{"compound": "Σ3 (112)[1-10] symmetric tilt grain boundary of CsCl-structured NiAl with substitutional Ti on Al sites", "system": "boundary loaded with 1.24 solute atoms per nm²", "method": "r2SCAN meta-GGA", "minimum Ti-Ni distance [Å]": 2.44, "minimum Ti-Al distance [Å]": 2.85, "extra boundary-normal displacement of the grains compared with the clean boundary (positive = expansion) [Å]": 0.01}